Simulation summary

compound; system; functional; result
(001)-oriented Si with an otherwise H-saturated 2×1 surface reconstruction; reaction Br* + H* → HBr(g) (recombinative desorption) at facing atoms of two dimer rows (Si-Br and Si-H), 2.36 nm² cell; r2SCAN+rVV10; zero-point correction to the reaction energy to the separated products -0.08 eV
Ge(110), with one F on each top Ge atom; "etch step (*Ge)(*GeF)GeF2 + Cl2(g) → (*Ge)GeClF2 + *GeClF (Cl2 breaking the Ge-Ge chain bond; once the site has reacted with 1 F2), 1.36 nm² cell"; r2SCAN+rVV10; zero-point energy correction to the reaction energy, from separated reactants to product 0.05 eV